At the DFT-r2SCAN level, PbTi11N11 (space group P4/nmm) (non-spin-polarized) shows a density of 5.93 g/cm³, a cohesive energy of 6.44 eV/atom and a states at Fermi level of 0.415 per eV per atom.